Within rev-vdW-DF2, the reaction Pt(CH3)3(Cp)* → Pt(CH3)2(Cp)* + CH3* on Si-terminated PtSi(011) (axes b < a < c) precovered with 5.7 Cl per nm² (A = 1.58 nm²) (remark: the surface itself rearranges) is found to have a Pt-C distance in the transition state (breaking bond) of 2.39 Å, a magnitude of the transition state's imaginary frequency (rigid slab) of 269 cm-1, a net Bader charge on the adsorbate in the transition state of 0.16 e and a zero-point correction to the forward barrier of 0.00 eV.